Sr2CuO4 (I4/mmm): theory against experiment

### Lattice constant a
| source | value | notes |
|---|---|---|
| lab | 3.795 Å | oxygen content 4-δ |
| DFT (PBE) | 3.902 Å | calculated |
| DFT (r2SCAN) | 3.851 Å | calculated |
| DFT-LDA | 3.792 Å | calculated |

### Lattice constant c
| source | value | notes |
|---|---|---|
| lab | 12.507 Å | oxygen content 4-δ |
| DFT-LDA | 12.06 Å | calculated |
| DFT (PBE) | 12.33 Å | calculated |
| DFT (r2SCAN) | 12.25 Å | calculated |

### Superconducting temperature
| source | value | notes |
|---|---|---|
| lab | 95 K | maximum Tc, oxygen content 4-δ |
| DFT (r2SCAN) | 0 K | calculated |